First-principles data

InGaBAl3N6 (Cm, No. 8) by PET-OMat-S (machine-learned potential) (remark: doubtful: the cell and its end members may not have kept one structure) => ΔH_mix relative to InGa2Al3N6 (P1) and InB2Al3N6 (P1) 66.69 meV per atom